Computed values

RPA@PBEsol gives cubic VS (vanadium monosulfide) [F-43m, No. 216] (remark: doubtful: it includes the strain energy of another functional's geometry) a formation energy of -0.70 eV/atom. Experimentally, VS (phase not stated) has a formation enthalpy of -188 kJ/mol (298 K).
HSE06 hybrid DFT predicts that monoclinic HfO6PtSr2 [C2/m, No. 12] (P = 10 GPa) has a computed smallest direct gap of 3.722 eV.
r2SCAN meta-GGA gives β-magnesium pyrovanadate (under uniaxial strain of -0.5% in the [010] direction) an energy relative to the unstrained cell of 0.104 meV/atom and a uniaxial stress, positive in tension of -0.533 GPa.
N12-SX gives rhombohedral BiO6SbSr2 [R-3, No. 148] (P = 8 GPa) a computed band gap of 3.67 eV.